Computed values

- lone Cu adatom at a square-microfaceted A step on Rh(111): transition-state theory on PBEsol (remark: the same calculation in r2SCAN+rVV10 missed its lab check on barriers; only a scale, as the barrier is under 3 kT) rate per path of hopping on the terrace (250 °C) 1.4e+11 s⁻¹, rate per path of hopping on the terrace (400 °C) 2.6e+11 s⁻¹
- isolated Ir adatom at an Al-alloyed A-type step edge on Ir(111) (Al in alternate edge sites): transition-state theory on r²SCAN+rVV10 (remark: this method missed its lab check on barriers; the adatom is metastable, as it's lower once it enters or rearranges the surface; the added element's arrangement is assumed) rate per path of hopping on the terrace (25 °C) 7.5e+06 s⁻¹, rate per path of hopping on the terrace (100 °C) 9.6e+07 s⁻¹, rate per path of hopping on the terrace (250 °C) 1.7e+09 s⁻¹, rate per path of hopping on the terrace (400 °C) 8.8e+09 s⁻¹
- single Ru adatom at a B step (with a triangular microfacet) of Ru(0001), with Al in every third edge site: transition-state theory on RPBE with PBEsol's prefactor (remark: the same calculation in r2SCAN+rVV10 missed its lab check on barriers; functionals disagree on its spin; the added element's arrangement is assumed) rate per path of hopping on the terrace (25 °C) 0.21 s⁻¹, rate per path of hopping on the terrace (100 °C) 96 s⁻¹, rate per path of hopping on the terrace (250 °C) 100000 s⁻¹, rate per path of hopping on the terrace (400 °C) 4.8e+06 s⁻¹
- Cu adatom at a close-packed step on Cu(100) with Zn at alternate step-edge sites: transition-state theory on PBEsol with r²SCAN+rVV10's prefactor (remark: the same calculation in r2SCAN+rVV10 missed its lab check on barriers; the added element's arrangement is assumed) rate per path of hopping on the terrace (25 °C) 74 s⁻¹, rate per path of hopping on the terrace (100 °C) 10000 s⁻¹, rate per path of hopping on the terrace (250 °C) 2.9e+06 s⁻¹, rate per path of hopping on the terrace (400 °C) 6.7e+07 s⁻¹
- a single Mo adatom at a close-packed step, with Ru in every second site of its edge, of Mo(110): transition-state theory on RPBE with r²SCAN+rVV10's prefactor (remark: the same calculation in r2SCAN+rVV10 missed its lab check on barriers; the added element's arrangement is assumed) rate per path of hopping on the terrace (25 °C) 2.8 s⁻¹, rate per path of hopping on the terrace (100 °C) 690 s⁻¹, rate per path of hopping on the terrace (250 °C) 360000 s⁻¹, rate per path of hopping on the terrace (400 °C) 1.2e+07 s⁻¹
- isolated nickel adatom at a B step on Ni(111): transition-state theory on RPBE (remark: the same calculation in r2SCAN+rVV10 missed its lab check on barriers) rate per path of hopping on the terrace (25 °C) 3.9e+10 s⁻¹, rate per path of hopping on the terrace (100 °C) 8.8e+10 s⁻¹
- isolated aluminum adatom at a B step on Al(111): transition-state theory on RPBE with r²SCAN+rVV10's prefactor (remark: the same calculation in r2SCAN+rVV10 missed its lab check on barriers; only a scale, as the barrier is under 3 kT) rate per path of hopping on the terrace (25 °C) 1.9e+11 s⁻¹, rate per path of hopping on the terrace (100 °C) 3.4e+11 s⁻¹, rate per path of hopping on the terrace (250 °C) 6.7e+11 s⁻¹, rate per path of hopping on the terrace (400 °C) 9.7e+11 s⁻¹